Q: What does DFT (PBEsol) give for RuReO4 (Pc)?
A: The computed band gap E_g is 0.00 eV.